germanium dioxide [Pnnm] was studied in r2SCAN+rVV10, where its density equals 5.67 g/cm³, its energy above competing phases equals 117 meV/atom and its cohesive energy equals 5.04 eV/atom. Experiment gives GeO2 (phase not stated) a density of 4.228 g/cm³ (298 K) and a cohesive energy of 340.9 kcal/mol (atomization energy per formula unit).
Within r2SCAN+rVV10, Rb2AuInI6 (rubidium gold indium iodide) [Cm] is found to have a magnetic moment of 0.00 μB/atom.